Calculated properties

We ran r²SCAN on ordered Ba0.5Ca0.5Te (P4/mmm, #123) (remark: without LO-TO splitting) and found that its highest Γ-point phonon frequency is 134 cm-1.

When CsLiGeF6 (P312, #149) is calculated with PET-MAD-S 1.6 (machine-learned potential), the bulk modulus K is 29 GPa.

We ran PBEsol on MgZn2O3 (I-4m2, #119) (at 15 GPa) and found that its lowest ω_opt(Γ) (< 0 if imaginary) is 106.1 cm-1.

We ran PBEsol on hexagonal cadmium(II) selenide (uniaxial [11-20] strain of -1.5%) and found that its strain-induced change in total energy is 0.856 meV/atom and its uniaxial stress (tension positive) is -0.650 GPa.